Calculated properties

| formula | system | functional | remark | transition-state energy referenced to the reactants at infinite separation [eV] |
|---|---|---|---|---|
| a-SiO₂ with an OH site density of 4.1 sites/nm² | reaction O-H* + Si(nBu)(OH)3 → O-Si(nBu)(OH)2* + H2O (Si(nBu)(OH)3 = butyltrihydroxysilane), in-plane cell area 1.45 nm² | ωB97M-V//r2SCAN+rVV10 with a CCSD(T) cluster correction | r2SCAN+rVV10 missed its lab check on barriers; one patch of a glass that a learned potential made; the slab has a lower form | -0.01 |